Computed values

crystal; symmetry; case; method; remark; result
near-interfacial V_O in an amorphous Y2O3/SiO2 bilayer, both layers amorphous; -; 1.3 Å into the amorphous Y2O3 from interface 1, total charge 0, reaction: among the atoms of the O vacancy + H2, a step that breaks Y-O, Y-H, Y-O and Y-H and forms Y-H, Y-O, Y-H and Y-H; HISS; "one path at one site in one model; an end point may not be fully relaxed; not checked against measurements"; EIS relative to neutral site + H2(g) -2.14 eV
individual Cu adatom on Au(111) at +1.5% (tensile) in-plane biaxial strain; -; -; transition-state theory on r²SCAN+rVV10; not checked against measurements; "surface-diffusion hop rate per path, lowest-barrier direction, 25 °C 3e+10 s⁻¹; surface-diffusion hop rate per path, lowest-barrier direction, 100 °C 7.5e+10 s⁻¹"
m-HfO2; -; Cu–Ca complex (Cu_{i}–Ca_{Hf}), lowest formation energy configuration for each q; DD-r²SCAN; not checked against measurements; Ω_rel at q = 0 12.8 Å^3
solid Pd(C11H5F6N2)(acac) (C11H5F6N2 has SMILES FC(F)(F)c1cc(C(F)(F)F)c(-c2ccccn2)[n-]1); -; P-1 molecular crystal with 2 formula units in the primitive unit cell; r²SCAN-D4//rev-vdW-DF2; the same calculation in rev-vdW-DF2 missed its lab check on differences between like compounds; "static energy of sublimation ΔE_sub, phonons and molecular vibrations excluded 148.0 kJ mol⁻¹; molar sublimation enthalpy Δ_subH_m(298 K) 143.1 kJ mol⁻¹; D4 dispersion correction to the static sublimation energy 85.3 kJ mol⁻¹"
GaN(10-10), with one NH2 on each top Ga and one H on each top N; -; etch step *Ga + *NH2 + HF(g) + HF(g) → *Ga-F + HF(g) + NH3(g) (HF turning NH2 into NH3, with a second HF as the proton's relay), 0.99 nm² cell; r²SCAN+rVV10; -; dipole moment change Δμz per cell (z pointing out of the surface, after minus before the step, any volatile product removed) -0.16 e Å
O vacancy close to the o-HfO2(100)/a-SiO2 heterointerface; -; 3.0 Å into the orthorhombic HfO2 from interface 1, total charge 0, reaction: among the atoms of the O vacancy + H2, a step that breaks Hf-H and forms Hf-H and Hf-H; DFT-HSE06; "one path at one site in one model; a more direct path may be much lower; a doubtful saddle; no saddle lies above both ends; not checked against measurements"; apparent activation energy relative to the separated neutral site and gas-phase H2 -0.40 eV
zinc-blende GaP; F-43m, no. 216; Ru diffusing interstitially, path: the lowest for long-range travel, charge 0; DFT-PBEsol; not checked against measurements; "migration energy 0.80 eV; migration volume (positive if pressure raises the barrier) 8.8 Å^3; dE_m/dε for in-plane biaxial strain, (001) plane (ε > 0 in tension, min. over orientations) -56 meV/%; strain derivative of the migration barrier for biaxial strain in the (001) plane (tensile positive), maximum over orientations -50 meV/%; min. dE_m/dε over orientations (uniaxial stress ∥ [110], tensile ε > 0) -36 meV/%; max. dE_m/dε over orientations (uniaxial stress ∥ [110], tensile ε > 0) -13 meV/%"
gas-phase protolysis Pt(MeCp)(CH3)2(OH) + H2O → Pt(MeCp)(CH3)(OH)2 + CH4; -; -; transition-state theory with Eckart tunneling on PBE0-D3(BJ)//ωB97X-D3(BJ); the same calculation in ωB97M-V missed its lab check on rates; "log10 of the high-pressure-limit rate constant (cm³ molecule⁻¹ s⁻¹) at 100 °C -35.8; log10 of the high-pressure-limit rate constant (cm³ molecule⁻¹ s⁻¹) at 200 °C -31.3; log10 of the high-pressure-limit rate constant (cm³ molecule⁻¹ s⁻¹) at 300 °C -28.3; log10 of the high-pressure-limit rate constant (cm³ molecule⁻¹ s⁻¹) at 400 °C -26.1"
amorphous Si3N4 with 4.3 NH2 and 4.3 NH per nm²; -; "etch step (*N)SiF3 + HF(g) → *NH + SiF4(g) (HF breaking the last Si-N back bond, with a neighbouring group of the surface as the proton's relay; once the site has reacted with 2 HF; the site also has a dative bond to *NH2), at the Si that starts bonded to F at 1.61, F at 1.61, F at 1.63, N at 1.73 and N at 2.15 Å, whose 1.73 Å bond breaks, 1.16 nm² cell"; HSE06-D3(BJ)//r²SCAN+rVV10 with a ωB97M-V cluster correction; "not checked against measurements; one patch of a glass that a learned potential made; one site of one small amorphous model; the surface is metastable, as it has a lower form"; energy of adsorption before reaction (negative = favourable) -0.85 eV
Cu3Al; Pmmn; free-standing 0.64 nm thick (010) film, with the a axis shorter than b, 5 atomic layers, both faces Al/Cu-terminated, 300 K, current along [001]; PBEsol on rescaled r²SCAN geometries; not checked against measurements; "ballistic conductance per unit width for a Fermi level shift of -0.2 eV 8.38 G₀/nm; ballistic conductance per unit width for a Fermi level shift of -0.1 eV 8.58 G₀/nm; ballistic conductance per unit width for a Fermi level shift of +0.1 eV 7.27 G₀/nm; ballistic conductance per unit width for a Fermi level shift of +0.2 eV 8.00 G₀/nm"
protonolysis reaction SiH3Br(g) + H2(g) → SiH4(g) + HBr(g); -; -; transition-state theory with Eckart tunneling on PBE0-D3(BJ)//ωB97X-D3(BJ); the same calculation in ωB97M-V missed its lab check on rates; "log10 of the high-pressure-limit rate constant (cm³ molecule⁻¹ s⁻¹) at 100 °C -40.3; log10 of the high-pressure-limit rate constant (cm³ molecule⁻¹ s⁻¹) at 200 °C -34.2; log10 of the high-pressure-limit rate constant (cm³ molecule⁻¹ s⁻¹) at 300 °C -30.2; log10 of the high-pressure-limit rate constant (cm³ molecule⁻¹ s⁻¹) at 400 °C -27.3"
amorphous In-Zn-O with In:Zn = 2:1; -; "Zn atom (neighbours O at 1.83, 1.85 and 2.01 Å; nearest metal In at 2.82 Å; 3.11 Å from the defect) at interstitial H (charge +1; as a hydroxyl; nearest metals Zn at 2.5 Å, In at 2.6 Å, In at 2.7 Å, In at 3.1 Å and Zn at 3.1 Å)"; HSE06 on r²SCAN geometries; "such values missed their lab check; a learned potential made the glass; includes a lasting rearrangement of the glass"; "⁶⁷Zn quadrupole coupling constant (C_Q) 50.3 MHz; electric-field-gradient (EFG) asymmetry η 0.86"
InAlP2; P-4m2; Ag on In's site; DFT-r2SCAN; -; "silver Bader net charge at a total defect charge of 0 0.20 e; silver Bader net charge at a total defect charge of -2 0.13 e"
Zn2SnO4 (P4122) doped with 1.5×10^21 cm^-3 In on Zn sites (6.25% substitution); -; neutral impurity under periodic boundary conditions, site surrounded by 6 O, site-symmetry group 2, cell held at the undoped r2SCAN lattice, without spin-orbit coupling; HSE06 on r²SCAN geometries; "this method missed its lab check; another form is close in energy, and other methods may prefer it"; "calculated change in Eg on adding as many electrons to the undoped host in jellium -0.165 eV; upward shift of the absorption onset energy (pristine host, same electron density, uniform neutralising background) 1.274 eV; electron optical mass in the jellium-doped pure host at equal carrier density 0.440 m_0; bare free-carrier plasmon energy of the impurity-free host with the same number of added electrons in jellium 2.20 eV"
the reaction CF2O* → CFO* + F* on Rh(100); -; -; RPBE//rev-vdW-DF2; not checked against measurements; ΔE of reaction with adsorbates at infinite separation -0.87 eV
α-cristobalite SiO2(101) surface with 4.9 single silanol groups per nm²; -; "band of the Si-O stretch of OH bonded to Si (mixed with the bend of OH bonded to Si; motion of the slab's own bonds; the lower in wavenumber of 2 such; 3 modes per cell) at the reacting site before the step O-SiMe3* + [AlMe2(OiPr)]2 → O-Al2Me3(OiPr)2* + SiMe4 (earlier: SiMe3(NMe2) binds at O-H and loses NMe2 as HNMe2), simulation cell of 1.6 nm²"; r²SCAN+rVV10; not checked against measurements; out-of-plane IR intensity per cell 450 km/mol
AlH2(N(CH3)2)/Ni2Al3(10-11) (Al-terminated); -; -; rev-vdW-DF2; this method missed its lab check on binding energies; "harmonic Gibbs free energy of adsorption at 10 Pa and 200 °C -1.26 eV; harmonic Gibbs free energy of adsorption at 10 Pa and 300 °C -0.98 eV; harmonic Gibbs free energy of adsorption at 10 Pa and 400 °C -0.70 eV"
amorphous In-Ga-O with In:Ga = 1:1; -; "In atom (bonded to 5 O; to 6 O without the defect; 2.59 Å from the defect) at an O vacancy (charge 0; the missing O was bonded to 3 In and 1 Ga; nearest metals Ga at 1.6 Å, In at 2.1 Å, In at 2.6 Å, In at 2.6 Å and Ga at 3.6 Å)"; DFT-r2SCAN; "not checked against measurements; a learned potential made the glass; with the core hole its sign may differ"; "initial-state In 1s core-level binding energy shift relative to the In average in the defect-free film 0.49 eV; initial-state In 1s core-level shift (CLS) from the same atom's binding energy in the pristine structure 0.26 eV"
amorphous In-Ga-O with In:Ga = 2:1; -; "Ga atom (bonded to 5 O; 3.74 Å from the defect) at an O vacancy (charge +2; the missing O was bonded to 2 In and 2 Ga; nearest metals In at 2.1 Å, Ga at 2.2 Å, In at 2.2 Å, Ga at 2.5 Å and Ga at 3.7 Å)"; DFT-r2SCAN; "such values missed their lab check; a learned potential made the glass"; "NQCC C_Q for Ga-71 11.1 MHz; electric-field-gradient (EFG) asymmetry η 0.46"
MgCl2(10-14); -; ligand transfer Cl* + CF3COOH → CF3COO* + HCl, which hands CF3COO to a top Mg atom (originally bonded to 5 Cl), 1.56 nm² cell; r²SCAN+rVV10; -; equilibrium length of the newly formed O-Mg bond in the optimized product structure 1.95 Å
monoclinic ZrO2; P21/c; Hf on Zr's site next to interstitial O, charge +1, spin 1/2, about C1 symmetry, nucleus: O with 1 O at 1.37 Å, 2 Zr at 2.19 to 2.58 Å and 1 Hf at 2.81 Å, part of the defect and with the most spin; DD-PBE0 on HSE06 geometries; "this charge is never the stable one; the sign means little, as η is near 1"; ¹⁷O quadrupole coupling constant 14.3 MHz
C; Fd-3m, no. 227; Sn–O complex (Sn_{C}–O_{C}), charge +1, spin 1/2, about Cs symmetry, nucleus: C with 4 C at 1.49 to 1.55 Å, 1.49 Å from the atom with the most spin, mean of 2 alike; DD-PBE0 on HSE06 geometries; -; "isotropic HFCC for ¹³C -22.3 MHz; ¹³C anisotropic hyperfine parameter b (A∥ = a + 2b) 2.01 MHz; net spin within the atom's Voronoi cell 0.006 electrons"
Pca2₁ ZrO2 with 6.25% Mg on cation sites, compensated by vacancies on 3.12% of O sites; -; film orientation (001), biaxial strain +2%, one Zr30Mg2O62 SQS, switching path: uniform, polar ↔ spacer layer swap; r²SCAN+rVV10; not checked against measurements; "energy of the switched state relative to the initial state, with the dopant sites unchanged 15.3 meV per formula unit; c-axis spontaneous polarization, half the polarization change on switching 37.1 μC cm⁻²"
amorphous InGaZnO4 with a surface OH density of 6.9 nm⁻²; -; "band of the O-H stretch of weakly hydrogen-bonded OH bonded to two Zn (the lower in wavenumber of 2 such; one mode per cell) at the reacting site before the step O-MoO2Cl* + H2O → O-MoO2(OH)* + HCl (earlier: MoO2Cl2 binds at O-H and loses Cl as HCl), simulation cell of 1.2 nm²"; r²SCAN+rVV10; one small patch, and a learned potential made the glass; "mean bond length ⟨r⟩ of the stretching bonds 0.969 Å; Cartesian force constant of the bonded pair projected onto the bond axis 46.7 eV/Å²; hydrogen-bonded H···O separation 2.25 Å"
niobium nitride NbN; P-6m2, no. 187; vacancy-assisted Sn migration, at a Nb lattice site with a paired Nb vacancy, rich limits bounded by the pure elements or by spontaneously forming vacancies, no competing compounds included; RPBE on r²SCAN geometries; "the same calculation in r2SCAN missed its lab check; diffusion in real samples may be far faster"; "Ea for diffusion, equilibrium cv, Nb-rich 5.77 eV; Ea for diffusion, equilibrium cv, N-rich 3.86 eV"
InAl3P4; P-43m; Sb on Al's site, an ordered alloy; DFT-r2SCAN; -; "shortest Sb–P bond length, q = -1 2.58 Å; Δr(Sb) from the lattice site, q = -1 0.74 Å"
(0001) LaF3 surface; -; reaction La(CF3COO)2* + F* → La vacancy + LaF(CF3COO)2(g) at a top La atom (originally bonded to 9 F), cell area 1.33 nm²; RPBE//r²SCAN+rVV10; not checked against measurements; energy to desorb the etch product 2.09 eV
reaction of H3O⁺(aq) with the InP model cluster In(OH)2(H2O)-PH2 that hydrolyzes the In–P bond; -; explicit solvation by 2 extra waters, 1 molar etchant, hydrolytic mechanism; LC-ωPBE-D3(BJ)/SMD//B3LYP-D4; "this method missed its lab check; the metal has fewer neighbors than in many solids, so may react far more easily than its film; the metal may hold too few waters; ωB97M-V's barriers on metals are below measured ones"; "effective activation Gibbs energy at 25 °C (maximum rise above the lowest preceding minimum, reactants included) 71.0 kJ mol⁻¹; log10(k_Eyring/s⁻¹) per bond at 25 °C with 1 mol/L etchant 0.3"
zirconium carbide ZrC; Fm-3m, no. 225; F diffusing interstitially, F_C at rest (C ejected), p(HF) = p(H2) = 1 bar, infinite dilution, compound formation suppressed; r²SCAN + harmonic transition-state theory; "not checked against measurements; reaching this path from the most stable site may cost more"; "log10 P (permeability in atoms/m/s, T = 100 °C) -51.0; log10 P (permeability in atoms/m/s, T = 400 °C) -20.3; log10 P (permeability in atoms/m/s, T = 800 °C) -6.0"
(111) surface of β-PbF2; -; reaction Pb(py)2* + 2 F* → Pb vacancy + PbF2(py)2(g) (py = pyridine) at a top Pb atom (originally bonded to 7 F), cell area 1.35 nm²; ωB97M-V//r²SCAN+rVV10; "not checked against measurements; a state may be metastable; crowded by its periodic images; the vacancy's form may be peculiar to r2SCAN+rVV10"; energy to desorb the etch product 2.79 eV
zb-ZnS(110), bare; -; "etch step *Zn + *SH + HCl(g) → *Zn-Cl + H2S(g) (HCl turning SH into H2S; once the site has reacted with 1 HCl), cell area 1.22 nm²"; transition-state theory on HSE06-D3(BJ)//r²SCAN+rVV10; "not checked against measurements; a barrierless path may exist; the products lie above the transition state"; "log10 of the rate in s⁻¹ at which a free site reacts over the barrier with the gas at 1 Torr, 250 °C 0.2; log10 of the rate in s⁻¹ at which a free site reacts over the barrier with the gas at 1 Torr, 600 °C 1.0; log10 of the first-order rate constant in s⁻¹ for reaction of the adsorbed reactant at 25 °C -2.3; log10 of the first-order rate constant in s⁻¹ for reaction of the adsorbed reactant at 250 °C 3.8; log10 of the first-order rate constant in s⁻¹ for reaction of the adsorbed reactant at 600 °C 7.1"
zircon-type ZrSiO4; -; vacancy–Al complex (V_{O}–Al_{Si}), charge +2, spin 1/2, about C1 symmetry, nucleus: Zr with 8 O at 2.13 to 2.32 Å, 4.73 Å from the atom with the most spin; DFT-HSE06; "the isotropic part is numerically unsure by about 3 MHz; the isotropic part lacks core polarization"; "⁹¹Zr principal hyperfine coupling constant of smallest magnitude -0.17 MHz; ⁹¹Zr principal hyperfine coupling constant of intermediate magnitude -0.20 MHz; largest-magnitude principal value of the ⁹¹Zr hyperfine tensor -1.29 MHz"